Hf4SnPN2 [P-6m2] was studied in r2SCAN meta-GGA, where its DOS at the Fermi level equals 0.27 per eV per atom.
Cu6MnPd5 [Immm, no. 71] was studied in r2SCAN meta-GGA, where its DOS at the Fermi level equals 0.29 per eV per atom.
Within r2SCAN meta-GGA, Fe3RhPt4 [Pmma] is found to have a DOS at the Fermi level of 0.61 per eV per atom.
RuScZr2 [P4mm, no. 99] was studied in r2SCAN meta-GGA, where its DOS at the Fermi level equals 0.70 per eV per atom.
NiRuIr3 [P21/m] was studied in r2SCAN meta-GGA, where its DOS at the Fermi level equals 1.19 per eV per atom.
Within r2SCAN meta-GGA, Al2Mg [P6_3/mmc, no. 194] is found to have a DOS at the Fermi level of 0.35 per eV per atom.
Within r2SCAN meta-GGA, AgBa2Ge4Zn3 [P-4m2, no. 115] is found to have a DOS at the Fermi level of 0.31 per eV per atom.
Ga8Sr3 [Immm, no. 71] was studied in r2SCAN meta-GGA, where its DOS at the Fermi level equals 0.30 per eV per atom.
Ca2Pd2Pt7Sr [R-3m, no. 166] was studied in r2SCAN meta-GGA, where its DOS at the Fermi level equals 0.48 per eV per atom.
Nb2VSn [P42/mmc] was studied in r2SCAN meta-GGA, where its DOS at the Fermi level equals 1.31 per eV per atom.
Within r2SCAN meta-GGA, ScTiAu4 [P4/mmm] is found to have a DOS at the Fermi level of 0.34 per eV per atom.
Within r2SCAN meta-GGA, CaGa3Sc [Cmcm, no. 63] is found to have a DOS at the Fermi level of 0.54 per eV per atom.
Within r2SCAN+rVV10, Fr3MoS4 [Pmmn, no. 59] is found to have a DOS at the Fermi level of 0.40 per eV per atom.
Within r2SCAN meta-GGA, CuPtRuSi [F-43m, no. 216] is found to have a DOS at the Fermi level of 0.33 per eV per atom.
Sr2ZnGa4Al3 [P-4m2] was studied in r2SCAN meta-GGA, where its DOS at the Fermi level equals 0.20 per eV per atom.
Within r2SCAN meta-GGA, In3ScZr2 [Cmmm, no. 65] is found to have a DOS at the Fermi level of 0.52 per eV per atom.
Within r2SCAN meta-GGA, Mg5Pd4Zn4 [I4/m, no. 87] is found to have a DOS at the Fermi level of 0.29 per eV per atom.
Within r2SCAN meta-GGA, Fe2NiPd6 [Fmmm] is found to have a DOS at the Fermi level of 0.51 per eV per atom.
Within r2SCAN meta-GGA, CuScY [Pnma, no. 62] is found to have a DOS at the Fermi level of 0.66 per eV per atom.
CuZr4Te8 [F-43m] was studied in r2SCAN+rVV10, where its DOS at the Fermi level equals 0.35 per eV per atom.
Within r2SCAN meta-GGA, Hf4MnN2 [Cmcm, no. 63] is found to have a DOS at the Fermi level of 0.39 per eV per atom.
Within r2SCAN meta-GGA, CaPdAs [P63/mmc] is found to have a DOS at the Fermi level of 0.77 per eV per atom.
BaAu2GaAl [P4/nmm] was studied in r2SCAN meta-GGA, where its DOS at the Fermi level equals 0.57 per eV per atom.
NbRh [Pmma, no. 51] was studied in r2SCAN meta-GGA, where its DOS at the Fermi level equals 0.83 per eV per atom.